Calculations on conduction electrons in BiAs$_2$S$_4$ (space group P1, triclinic) with r2SCAN + SOC (remark: The undoped crystal's own electrons and holes change the coefficient by 10 μV/K or more up to 10¹⁸ per cm³ at 900 K, and the second set's often at heavier doping and lower temperature too. Those values hang on the gap, and on giving electrons and holes the same relaxation time. r2SCAN usually makes a gap too narrow. HSE06 gives these bands a gap of 1.36 eV) yield a highest power factor over relaxation time (300 K) of 6.5 ×10¹⁰ W/(m K² s), a highest power factor over relaxation time (600 K) of 13 ×10¹⁰ W/(m K² s) and a highest power factor over relaxation time (900 K) of 17 ×10¹⁰ W/(m K² s).
Calculations on AlAg$_2$BS$_4$ (space group I$\bar{4}$, tetragonal) with r²SCAN yield a highest phonon frequency of 635 cm-1, a highest longitudinal phonon frequency at gamma of 635 cm-1, a mean phonon frequency of 269 cm-1, a Debye temperature of the mean phonon frequency of 515 K, a widest phonon gap of 105 cm-1 and a zero point energy of 50.0 meV/atom.
Calculations on Ba$_2$Pt$_3$O$_8$ (barium platinum oxide) (space group R$\bar{3}$m, rhombohedral) (at 600 K) with r²SCAN yield a frequency below which heat is carried (50%) of 58 cm-1 and a frequency below which heat is carried (90%) of 204 cm-1.
With r2SCAN + SOC, we obtain for electrons in SrGeTeO6 (space group P312) a Seebeck coefficient at 300 K (doping 1e+18 per cm³) of -400 μV/K, a Seebeck coefficient at 300 K (doping 1e+19 per cm³) of -210 μV/K and a Seebeck coefficient at 300 K (doping 1e+20 per cm³) of -68 μV/K.
With r2SCAN+U, we obtain for CaCrF$_4$ (calcium chromium fluoride) (space group I4/mcm, tetragonal) (at 600 K) a lattice thermal conductivity of 2.5 W/(m K), an isotopically pure lattice thermal conductivity of 2.5 W/(m K), a lattice thermal conductivity in 100 nm grains of 2.2 W/(m K), a lattice thermal diffusivity of 0.82 mm²/s, an isochoric heat capacity of 3.07 MJ/(m³ K) and a heat capacity weighted anharmonic linewidth percent of frequency of 6.5.
Calculations on Ba$_5$Bi$_2$O$_2$ (barium bismuth oxide) (space group P4/mmm, tetragonal) with r2SCAN+rVV10 yield a highest phonon frequency of 356 cm-1, a mean phonon frequency of 112 cm-1, a Debye temperature of the mean phonon frequency of 214 K, a widest phonon gap of 22 cm-1, a zero point energy of 20.7 meV/atom and an isochoric specific heat at 298 K of 0.191 J/(g K).
Calculations on Li4TlF7 (space group F-43m) with r²SCAN (remark: without LO-TO splitting) yield a highest zone-center phonon frequency of 594 cm⁻¹.
With r2SCAN + SOC, we obtain for p-type transport in AgMgAlF$_6$ (silver magnesium aluminum fluoride) (space group P$\bar{3}$1c, trigonal) (remark: The holes are so heavy that they may hop rather than move in bands, which the calculation assumes) a Seebeck coefficient at 300 K (doping 1e+18 per cm³) of 820 μV/K, a Seebeck coefficient at 300 K (doping 1e+19 per cm³) of 622 μV/K, a Seebeck coefficient at 300 K (doping 1e+20 per cm³) of 423 μV/K and a Seebeck coefficient at 300 K (doping 1e+21 per cm³) of 223 μV/K.